First-principles data

1. freestanding (101)-oriented rutile TiO2 (P42/mnm) film 7 cation layers thick, bare: one-shot HSE06 on r2SCAN+rVV10 orbitals and geometries (remark: not checked against measurements; one-shot gaps come out too wide in this compound; the k-mesh can miss a band edge) E_ea relative to the bulk conduction-band edge (mean of both sides) 3.76 eV
2. free-standing HfO2 slab (parent phase: monoclinic P21/c, orientation: (-111), cation layers: 5), with 1 H2O taken up on each face per 44 Å² cell: one-shot HSE06 on r2SCAN+rVV10 orbitals and geometries (remark: not checked against measurements; sensitive to the arrangement of H; the k-mesh can miss a band edge) E_ea relative to the bulk conduction-band edge (mean of both sides) 1.43 eV
3. free-standing ZrO2 slab (parent phase: monoclinic P21/c, orientation: (-111), cation layers: 6), bare: one-shot HSE06 on r2SCAN+rVV10 orbitals and geometries (remark: not checked against measurements; the k-mesh can miss a band edge) E_ea relative to the bulk conduction-band edge (mean of both sides) 2.58 eV
4. free-standing (011) slab of polar orthorhombic (Pca21) Hf0.5Zr0.5O2 with 4 cation layers, polar axis c, Hf and Zr in alternate planes, with 1 × (F⁻ added on the positive face and O replaced by F on the negative face) per 37 Å² cell: one-shot HSE06 on r2SCAN+rVV10 orbitals and geometries (remark: not checked against measurements; the k-mesh can miss a band edge) electron affinity χ of the positively poled surface, referenced to the bulk conduction band minimum 3.51 eV, electron affinity from the bulk CBM at the negative polar surface 1.64 eV
5. free-standing (100) nanosheet of β-Ga2O3 (C2/m) containing 6 layers of cations, indexed on a 12.2 × 3.0 × 5.8 Å cell, 2×1 cell, with 2 H2O taken up on each face per 35 Å² cell: r2SCAN+rVV10 (remark: not checked against measurements; sensitive to the arrangement of H; the k-mesh can miss a band edge) electron affinity χ referenced to the bulk CBM on the side with the higher vacuum level 3.48 eV, EA (bulk band edge, lower-vacuum-level surface) 3.08 eV
6. a free-standing (100) film of 6 cation layers cut from rutile (P42/mnm) SnO2, 2×1 cell, with 2 HF taken up on each face per 30 Å² cell: one-shot HSE06 on r2SCAN+rVV10 orbitals and geometries (remark: not checked against measurements; sensitive to the arrangement of H; a one-shot gap may be too wide; the k-mesh can miss a band edge) average electron affinity (EA) of the top and bottom surfaces 6.07 eV, calculated energy band gap (counting any surface states) 3.34 eV